First-principles data

Crystal & Symmetry & System & Theory & Remark & Result \\
\hline
amorphous In-Zn-O with In:Zn = 5:1 & - & O atom (bonded to 4 In; 3.22 Å from the defect) at an O vacancy holding one H (charge -1; as H on metal; the missing O was bonded to 3 In; nearest metals In at 1.7 Å, In at 1.9 Å, In at 2.3 Å, Zn at 3.0 Å and In at 3.8 Å) & LAK on r²SCAN geometries & such values missed their lab check; a learned potential made the glass; it may ionize in a larger cell; metals trap two of the electrons, and in HSE06 such forms are almost never as stable as charge +1 & ¹⁷O quadrupole coupling C_Q (eQV_zz/h) 1.49 MHz \\
antipolar orthorhombic Pbca ZrO$_2$ with cation fractions of 3.12% magnesium and 6.25% tantalum & - & stress-free, one quasi-random Zr29Ta2MgO64 cell & DFT-LDA & not checked against measurements & shortest pseudocubic lattice parameter 4.972 angstrom; intermediate pseudo-cubic cell parameter 5.020 angstrom; largest of the three pseudocubic cell lengths 5.197 angstrom \\
MgO & Fm$\bar{3}$m & nitrogen–boron complex ($\mathrm{N_{O}}$–$\mathrm{B_{Mg}}$), charge -1, spin 1/2, about Cs symmetry, nucleus: Mg with 5 O at 2.02 to 2.15 Å, 1 N at 2.09 Å and 1 B at 2.38 Å, 2.38 Å from the atom with the most spin & HSE & this charge is never the stable one; the isotropic part lacks core polarization & ²⁵Mg HFC principal component A$_{ii}$ (smallest in magnitude) -5.61 MHz; magnesium-25 hyperfine interaction along the principal axis of second-strongest coupling -5.74 MHz; principal value of A(²⁵Mg) with the greatest magnitude -6.11 MHz \\
w-Zn$_{0.67}$Mg$_{0.33}$O with 2.08% Si and 2.08% compensating vacancies on the cation sublattice & - & stress-free, one quasi-random Zn30Mg16SiO48 cell, single domain & HSE & not checked against measurements & elastic constant C$_{11}$ 191 GPa; elastic constant C$_{12}$ 101 GPa; elastic constant C$_{13}$ 91 GPa; elastic constant C$_{33}$ 182 GPa; elastic constant C$_{44}$ 45 GPa \\